Simulation summary

Formula; System; Theory; Bader effective charge of an individual O atom at a distance of 4.3 Å from the defect center [e]; ⟨q_Bader⟩ over 2 O atoms at 4.9 Å from the defect centre [e]
monoclinic ZrO₂; La-for-Zr substitution neighboring a Cl-for-O substitution, defect charge +2, O site with CN = 3, host d(O–Zr) = 2.05–2.16 Å; DFT (r2SCAN); -1.35; -1.33